DFT results

At the optB88-vdW level, trigonal Al$_7$Ag$_2$ (P$\bar{3}$1m) (remark: doubtful) shows a near-Fermi-level density of states (DOS, window half-width ≈ 0.2 eV) of 0.305 states/eV per atom.

According to DFT-HSE06, trigonal Y$_2$CaTe$_3$ (P$\bar{3}$m1) has a near-Fermi-level density of states (DOS, window half-width ≈ 0.2 eV) of 0.282 states/eV per atom.

At the DFT-r2SCAN level, CaMnF6 (R-3) (+1% biaxial strain in the (0001) plane) shows a magnetization M of 0.38 Bohr magnetons per atom.

At the SevenNet-0 (machine-learned potential) level, rhombohedral Al$_5$PAsSb$_3$ (R3m) shows a ΔH$_f$ of -0.29 eV atom⁻¹.

At the DFT-PBEsol level, monoclinic CoK$_2$F$_2$Br$_2$ (C2/m) ((001) plane strained biaxially by +1%) (remark: doubtful: the cell isn't fully relaxed; without LO-TO splitting) shows a highest Γ-point phonon frequency of 455 1/cm.

At the MS-B86bl level, tetragonal Co$_2$WTi$_3$ (P4/mmm) shows an average volume per atom of 14.0 Å^3/atom.

At the DFT-r2SCAN level, MnBi2O6 (P-31m) (remark: not the ground state) shows a ΔH$_f$ of -1.10 eV atom⁻¹.

At the AM05 level, tetragonal Ni$_3$Si (I4/mmm) shows a near-Fermi-level density of states (DOS, window half-width ≈ 0.2 eV) of 0.610 states/eV per atom, a mean magnitude of the group velocity on the Fermi surface of 3.772 10⁵ m/s and a relative energy vs. the Pm$\bar{3}$m polymorph of 48.12 meV per atom.

At the DD-RSH-CAM level, trigonal AlGa$_7$S$_8$ (P3m1) (uniaxial strain ε = +1% along [11$\bar{2}$0]) shows a computed E$_g$ (direct) of 3.168 eV.

According to DFT-PBEsol, rhombohedral Al$_2$CuNiPt$_2$ (R3m) (+4.5% shear deformation between [1$\bar{1}$00] and [11$\bar{2}$0]) (remark: without LO-TO splitting) has a highest Γ-point phonon frequency of 330 1/cm.

According to DFT-HSE06, orthorhombic NbWCN (Pmma) (in the unit cell of TaNbCN) has a computed band gap of 0.00 eV.

At the SevenNet-l3i5 (machine-learned potential) level, rhombohedral La$_2$SbTe (R$\bar{3}$m) shows an average volume per atom of 35.1 Å^3/atom.

At the HSEsol level, tetragonal Zn$_2$FeMnY$_4$C$_2$ (I4/mmm) (remark: doubtful) shows a max. Γ phonon freq. (computed cell) of 683.3 1/cm.

At the DFT-r2SCAN level, trigonal PtAgNaF$_6$ (P312) shows a ΔH$_f$ of -1.84 eV atom⁻¹.

According to DFT (LDA), tetragonal Al$_2$AgLiSe$_4$ (I$\bar{4}$) (remark: doubtful) has a directionally averaged hole effective mass (harmonic mean) of 0.574 m0.

At the DFT-PBEsol level, cubic Li$_6$AsO$_5$I (F$\bar{4}$3m) shows a ΔH$_f$ of -1.85 eV atom⁻¹.